[r²SCAN+rVV10 and r²SCAN] tin monoxide (Pmn2_1) (remark: signs depend on the cell's orientation): piezoelectric strain coefficient (d15) = -2.2 pC/N, piezoelectric strain coefficient (d24) = 14.2 pC/N, piezoelectric strain coefficient (d31) = 6.3 pC/N, piezoelectric strain coefficient (d32) = 27.6 pC/N, piezoelectric strain coefficient (d33) = -65.6 pC/N
[r²SCAN+rVV10] CuInMgTe3 (Cm), temperature: 300 K: lattice thermal conductivity within one 100 nm grain (a) = 2.6 W/(m K), lattice thermal conductivity within one 100 nm grain (b) = 3.9 W/(m K), lattice thermal conductivity within one 100 nm grain (c) = 2.4 W/(m K)
[r²SCAN and r²SCAN+rVV10] Ag3SSe3V (R3m): static dielectric constant = 6.7
[r²SCAN] GaInO5Sr2 (Cmc2_1), temperature: 600 K: median speed (heat carriers along the worst direction) = 1.8 km/s, median lifetime (heat carriers along the worst direction) = 4.1 ps